Computed values

## monoclinic gallium sesquioxide in C2/m, isostructural with β-Ga2O3, a > c > b, 104° between a and c, shear plane (100), shear direction [010], remaining stresses relaxed
DFT (r2SCAN) results
Ga-O bond length (most elongated bond of this type) under a shear strain of 0%: 2.078 angstrom
Ga-O bond length (most elongated bond of this type) under a shear strain of 1.4%: 2.083 angstrom
Ga-O bond length (most elongated bond of this type) under a shear strain of 3.5%: 2.092 angstrom
Ga-O bond length (most elongated bond of this type) under a shear strain of 7%: 2.110 angstrom
Ga-O bond length (most elongated bond of this type) under a shear strain of 10.5%: 2.129 angstrom
Ga-O bond length (most elongated bond of this type) under a shear strain of 12.2%: 2.142 angstrom